First-principles data

At the B3LYP-D4/C-PCM with no outer waters level, the aqueous [Bi(C3H4N2)2(H2O)6]³⁺ ion (dodecahedral, singlet, ligand bound by 2 ring N, protonated at ring N ×2; ligand, in any protonation state: imidazole) shows an O–H distance for the bond involving the most positive hydrogen atom of 0.972 angstrom, a vibrational ZPE of 763.0 kJ mol⁻¹ and a ligancy of Bi of 8.